First-principles data

Q: What does LAK with a full core hole on r²SCAN geometries give for an O atom (neighbours Ga at 1.87 Å (which has 4 O), In at 2.02 Å (4 O), Zn at 2.17 Å (4 O); 1.84 Å from the defect) at an O vacancy (charge +2; the missing O was bonded to 1 In, 2 Ga and 1 Zn; nearest metals Ga at 1.9 Å, Ga at 2.0 Å, Zn at 2.1 Å, In at 2.5 Å and Zn at 3.7 Å) in InGaZnO₄ in a low-density amorphous state at 5.24 g/cm³ (1 eV broadening, energies calibrated against the measured ZnO peak) (remark: such values missed their lab check; a learned potential made the glass; includes a lasting rearrangement of the glass)?
A: The O K-edge absorption threshold (taken at a cross-section of 0.25 Mb) is 530.52 eV, the O K-edge XAS intensity-weighted average energy (IWAE, 528–548 eV) is 538.37 eV, the energy position of peak 1 of 3 in the O K-edge X-ray absorption near-edge structure is 532.7 eV, the photon energy of O K-edge absorption peak 2 of 3 is 536.2 eV and the position of the 3rd of 3 oxygen K-edge X-ray absorption peaks is 537.6 eV.

Task: estimate the rev-vdW-DF2//r²SCAN+rVV10 result for the reaction O-H* + (O)2Zr(NMe2)2* → (O)3Zr(NMe2)* + HNMe2 (later ligand exchange; following O-H* + Zr(NMe2)4 → O-Zr(NMe2)3* + HNMe2 and then O-H* + O-Zr(NMe2)3* → (O)2Zr(NMe2)2* + HNMe2; the grafted Zr is bonded to four O of the surface) on m-ZrO₂(1̄11) surface hydroxylated with 4.5 bridge-bonded OH per nm² (1.33 nm² surface cell) (remark: r2SCAN+rVV10 missed its lab check on barriers; may be largely strain).
Answer: Ea from an intermediate 0.66 eV, backward barrier from the adsorbed products 0.56 eV and max(Ej − Ei) over all states i and later states j of the reaction path, including the desorbed state 1.63 eV

Task: estimate the r²SCAN+rVV10 on r²SCAN geometries result for interstitially incorporated Bi in amorphous Al₂O₃ (charge state 0, averaged over the lowest-energy site in each cell) (remark: not checked against measurements; a learned potential made the glass).
Answer: formation energy in the Bi-rich limit (bulk Bi reference) 3.33 eV and solution energy with a gas-phase Bi atom as reference 0.78 eV

Q: What does binary-encounter-Bethe (BEB) theory on Hartree-Fock orbitals with an ωB97M-V threshold give for gaseous ZrCl4(OH2) (name: aquatetrachlorozirconium) (remark: not checked against measurements; Hartree-Fock's electronic state may differ from DFT's)?
A: The σ_max (total electron-impact ionization) is 17.9 Å² and the E(σ_max) for electron-impact ionization is 74 eV.

Q: What does ωB97M-V/SMD//B3LYP-D4 with no outer waters give for [Ni(C₇H₅O₂)(H₂O)₅]⁺ in aqueous solution (octahedral, triplet, ligand bound by 1 carboxyl O; ligand, in any protonation state: benzoate)?
A: The HOMO energy is -9.500 eV, the lowest unoccupied molecular orbital (LUMO) energy (state may be diffuse) is 0.472 eV, the Gibbs energy of solvation in a continuum solvent is -347.4 kJ/mol and the electric dipole moment μ (centre-of-mass origin) is 18.36 D.

Q: What does optB88-vdW//r²SCAN+rVV10 give for the reaction HfCpCl3 → HfCl3* + C5H5* (HfCpCl3 = trichloro(cyclopentadienyl)hafnium) at a full inhibitor layer of acetylacetone (enol) (bound by Hacac → C5H7O2* + ½ H2; 2.7 per nm²) on clean copper (111) surface (1.48 nm² supercell) (remark: not checked against measurements; includes a rearrangement of the surface; the inhibitors move aside, over an unknown barrier)?
A: The ΔE_rxn (separated reactants → adsorbed products) is -1.26 eV.

Task: estimate the rev-vdW-DF2 result for the reaction Mo(N(CH3)2)4* → Mo(CH3NCH2)(N(CH3)2)3* + H* on Mo/N-terminated β-Mo2N(001) (remark: this method puts whole depositions too far uphill).
Answer: reaction energy for separately adsorbed reactants and products -0.61 eV

Task: estimate the B2GP-PLYP-D3(BJ)//ωB97X-D3(BJ) result for gaseous TeEtCl (name: chloro(ethyl)tellurium) (remark: not checked against measurements).
Answer: IE_v 8.21 eV, IP_ad 8.17 eV, electron affinity at the fixed neutral geometry 0.36 eV, electron affinity (adiabatic) 1.48 eV and vertical photodetachment energy of the anion 2.48 eV

Task: estimate the DFT (r2SCAN) result for Mg diffusing interstitially in ordered Hf₀.₅Zr₀.₅O₂ (space group No. 7) (an ordered alloy, path: the lowest for long-range travel along one line, charge +2) (remark: a rival form or path lies close; not checked against measurements).
Answer: activation volume for migration (positive when the barrier increases with pressure) -1.7 Å3, strain derivative of the migration barrier for biaxial strain in the (001) plane (tensile positive) 44 meV/% and slope of the hopping barrier versus tensile strain for uniaxial loading along [100] 4 meV/%

Q: What does RPBE//rev-vdW-DF2 give for adsorbed CH₂CHCHCH₂ on the (111) surface of iridium (surface cell area 1.03 nm²) (remark: a forced packing, past saturation)?
A: The integral adsorption energy per adsorbate at 4.8 nm⁻² (negative if bound) is 1.04 eV.

Q: What does hybrid DFT (HSE06) give for the complex formed by interstitial H and substitutional N on the O site (Hᵢ–N_O) in β-gallium sesquioxide (space group No. 12) (ground-state structure at each charge state q) (remark: the pair may not be bound; not checked against measurements)?
A: The ΔEf (q = +2, EF = E_VBM) at a hydrostatic volume change ΔV/V0 = -1.5% is 100 meV, the ΔEf (q = +2, EF = E_VBM) at a hydrostatic volume change ΔV/V0 = +1.5% is -98 meV, the change in defect formation energy at +2% biaxial strain in the (001) plane for charge state +2, with the Fermi level at the VBM is -269 meV, the formation energy relative to the unstrained crystal at -1% strain under [100] uniaxial stress, charge +2, Fermi energy at the valence band edge is 116 meV and the formation energy relative to the unstrained crystal at +1% strain under [100] uniaxial stress, charge +2, Fermi energy at the valence band edge is -107 meV.

Q: What does r²SCAN+rVV10 give for a neutral Al atom on Ga's site in bare GaAs(111)B-(2×2) (1.66 nm² surface cell) (remark: this method missed its lab check)?
A: The segregation energy from the 6th to the 2nd atomic layer, negative if favorable is 0.00 eV and the E(layer 4) − E(layer 6) is -0.01 eV.

Task: estimate the PBEsol + Boltzmann transport with a constant mean free path result for NbRuB (space group Pmma) (r2SCAN structure, axes b < c < a) (remark: the same calculation in r2SCAN missed its lab check; so anisotropic that a polycrystal's value can lie far from the mean).
Answer: effective carrier density derived from the magnitude of the averaged Hall coefficient at 295 K 1.42 ×10²² cm⁻³ and μH(295 K) per nm of mean free path 2.93 cm2/V·s

Q: What does r²SCAN+rVV10 give for perovskite SrTiO3 with 3 Ba for Sr in 4 formula units (lowest arrangement found, (110) film at +2% biaxial strain, space group Pm, pseudocubic axes a ≤ b) (remark: this method missed its lab check; for one orientation of the dopants; the cell is polar, so this may be a frozen ferroelectric's response; r2SCAN+rVV10 missed a lab check of how strain shifts anatase's soft mode; omits the quantum motion that keeps real SrTiO3 non-polar)?
A: The soft phonon frequency for polarization along a is 172 1/cm, the frequency of the soft mode polarized along b is 172 1/cm, the polar soft-mode frequency ωSM along c is 163 1/cm, the fraction of the a-axis ionic permittivity due to the soft mode is 0.11, the fractional soft-mode contribution to ε_ion along b is 0.11 and the fractional soft-mode contribution to ε_ion along c is 0.19.

Task: estimate the DFT (r2SCAN) result for elemental rhodium (space group No. 225) ((100) biaxial tension, equal in-plane strains, zero out-of-plane normal stress) (remark: run without spin, though a magnetic state lies lower at the highest stress; past the first instability in r2SCAN).
Answer: average biaxial true stress at 8% equibiaxial strain 22.8 GPa, average biaxial true stress at 9.3% equibiaxial strain 23.5 GPa, average biaxial true stress at 10% equibiaxial strain 23.4 GPa, average biaxial true stress at 10.5% equibiaxial strain 22.9 GPa, average biaxial true stress at 11% equibiaxial strain 22.2 GPa and average biaxial true stress at 12% equibiaxial strain 18.8 GPa

Q: What does r²SCAN on r²SCAN+rVV10 geometries give for the reaction P=O + NH3 → P(NH2)-OH of one molecule with one P=O bond in borophosphosilicate glass with a 3:2:14 molar ratio of boron to phosphorus to silicon (model composition Si₂₈B₆P₄O₇₅) (at one typical double bond, 1.45 Å long, between O bonded to 1 P in all and the attacked P, whose O ligands lie at 1.45, 1.56, 1.57 and 1.58 Å) (remark: not checked against measurements; the glass is a bond-switching model)?
A: The energy of the unreacted molecule adjacent to the bond vs. the isolated molecule and guest-free glass is -0.19 eV.

Task: estimate the ωB97M-V/C-PCM//B3LYP-D4 result for the aqueous cleavage of the Si-N bond of Si(NH2)3-N(CH3)2 (a cluster model of SiCN) by HF with H3O⁺ (3 further explicit waters, etchant at 1 mol/L, its parts already together, an alternative to the lowest path found, associative path) (remark: this method missed its lab check; ωB97M-V's Si-N barriers are far below those from measured etch rates).
Answer: maximum Gibbs energy rise from the reactants or any minimum to a later transition state at 25 °C 51.4 kJ/mol

Task: estimate the r²SCAN+rVV10 result for initially bare Ru(10-10), after adsorbing 17.4 O per nm² (0.92 nm² cell) (remark: a rebuilt layer, which a real surface needn't reach; r2SCAN+rVV10's magnetism here may be an artefact; this method missed its lab check on level shifts).
Answer: surface work function 6.09 eV and Φ(modified) − Φ(unmodified) 1.23 eV

Q: What does r²SCAN+rVV10 give for wurtzite GaN alloyed with Nd at 4.17% of the cation sites (unstressed, disorder represented by a single Ga₄₆Nd₂N₄₈ quasirandom cell) (remark: not checked against measurements)?
A: The stiffened longitudinal acoustic velocity along c is 7.78 km/s.

Q: What does DFT (r2SCAN) give for an O atom (bonded to 1 In, 1 Ga and 1 Zn; 3.19 Å from the defect) at an O vacancy (charge +2; the missing O was bonded to 1 In and 2 Ga; nearest metals In at 2.2 Å, Ga at 3.0 Å, Ga at 3.0 Å, Zn at 3.1 Å and Ga at 3.4 Å) in amorphous In-Ga-Zn oxide (In:Ga:Zn = 1:1:2) (remark: not checked against measurements; a learned potential made the glass; without the cell's charged background, about 0.2 eV higher per unit of positive charge; with the core hole its sign may differ)?
A: The initial-state ΔBE(O 1s) vs. the O mean in the defect-free film is -0.19 eV and the defect-induced initial-state shift in the O 1s binding energy of the same atom is 0.33 eV.

Q: What does PBEsol ΔSCF on HSE06+D3(BJ) geometries give for the mean line of the regular B atoms inside the h-BN in a stack of h-BN on monolayer MoS2 (remark: one small model of the interface)?
A: The core-level B 1s binding energy (from the valence band maximum of monolayer MoS2, calibrated to one measured line) is 189.47 eV.

Task: estimate the RPBE result for a single fluorine atom on the (111) face of aluminum (remark: the same calculation in r2SCAN+rVV10 missed its lab check on barriers).
Answer: ΔE_hop, easy direction 0.295 eV

Task: estimate the RPBE//rev-vdW-DF2 result for the reaction Mo(EtCp)* → Mo(cyclo[C(CHCH3)CHCHCHCH])* + H* on Mo(110) (remark: this method puts whole depositions too far uphill).
Answer: reaction energy for separately adsorbed reactants and products -0.39 eV

Q: What does transition-state theory on r²SCAN+rVV10 give for the reaction Mo(CO)6 → Mo(CO)5* + CO* at a full inhibitor layer of butylphosphonic acid (bound by BuPO3H2 → PC4H10O3* + ½ H2; 5.4 per nm²) on bare W(110) (1.48 nm² cell, gas at 10 Pa) (remark: not checked against measurements; a structure isn't fully relaxed; an inhibitor lifts off the surface, over an unknown barrier; from a constrained structure, not a true saddle; includes a rearrangement of the surface; the inhibitors move aside, over an unknown barrier; with estimated vibrations)?
A: The base-10 logarithm of the Arrhenius A factor for reaction from the adsorbed precursor state in s⁻¹ at 250 °C is 10.0 and the log10 of the rate constant from the adsorbed state in s⁻¹ at 250 °C is -41.4.